Calculated properties

crystal; symmetry; system; functional; density ρ [g/cm^3]; mean nearest-neighbour (NN) spacing [Å]
BaSrZr2O6; P4/mmm; P4/mmm order with 67% unlike pairs; PBEsol; 5.815; 2.249